A W atom (in Cl3OW; bonded to O and 3 Cl, and to 3 Co of the surface) of reacted WOCl4 (split into Cl3OW (on Co) and Cl (on Co)) on pristine Co(0001) (coverage 1.19 × 10¹⁴ cm⁻²) was studied in RPBE ΔSCF on r2SCAN+rVV10 geometries (remark: not checked against measurements; other products may be lower; less sure for a transition metal in a compound), where its core-level W 4f7/2 binding-energy shift (relative to W bonded to O and 4 Cl in gaseous WOCl4, after adding the adsorbate-free surface's work function) equals -5.06 eV. Within r2SCAN ΔSCF on r2SCAN+rVV10 geometries, a W atom (bonded to 6 F) of intact adsorbed WF6 on bare W(110) (coverage 0.88 per nm²) (remark: not checked against measurements; at best metastable, as a reacted form is lower; less sure for a transition metal in a compound) is found to have a core-level W 4f7/2 binding-energy shift (relative to W bonded to 6 F in gaseous WF6, after adding the adsorbate-free surface's work function) of -6.82 eV, an initial-state part of the W 4f7/2 shift (relative to W bonded to 6 F in gaseous WF6, after adding the adsorbate-free surface's work function) of -2.18 eV and a final-state (screening) part of the W 4f7/2 shift (relative to W bonded to 6 F in gaseous WF6, after adding the adsorbate-free surface's work function) of -4.64 eV. Within PBEsol ΔSCF on r2SCAN+rVV10 geometries, a W atom (bonded to 4 N, and to O of the surface) of intact adsorbed W(NtBu)2(NMe2)2 on amorphous Al2O3 with 7.2 OH groups/nm² (coverage 0.45 × 10¹⁴ cm⁻²) (remark: not checked against measurements; one small patch, and a learned potential made the glass; the surface is metastable, as it has a lower form; at best metastable, as a reacted form is lower; less sure for a transition metal in a compound) is found to have a core-level W 4f7/2 binding-energy shift (relative to W bonded to 4 N in gaseous W(NtBu)2(NMe2)2) of 0.47 eV. A W atom (in C10H24N3W; bonded to 3 N, and to Mo of the surface) of reacted W(NtBu)2(NMe2)2 (split into C10H24N3W (on Mo) and C2H6N (on Mo)) on bare Mo(110) (coverage 0.65 per nm²) was studied in r2SCAN ΔSCF on r2SCAN+rVV10 geometries (remark: not checked against measurements; other products may be lower; less sure for a transition metal in a compound), where its core-level W 4f7/2 binding-energy shift (relative to W bonded to 4 N in gaseous W(NtBu)2(NMe2)2, after adding the adsorbate-free surface's work function) equals -1.57 eV, its initial-state part of the W 4f7/2 shift (relative to W bonded to 4 N in gaseous W(NtBu)2(NMe2)2, after adding the adsorbate-free surface's work function) equals 1.12 eV and its final-state (screening) part of the W 4f7/2 shift (relative to W bonded to 4 N in gaseous W(NtBu)2(NMe2)2, after adding the adsorbate-free surface's work function) equals -2.69 eV.